Compound & Space group & Theory & Result \\
\hline
Mn$_{11}$W$_3$N$_{14}$ & #5 & r2SCAN meta-GGA & incompressibility 128 GPa \\
AlPSe$_4$ & #82 & r2SCAN meta-GGA & ρ 3.86 g cm⁻³; signed distance to the hull of all other phases (positive above) 14 meV/atom; atomisation energy per atom 3.33 eV per atom \\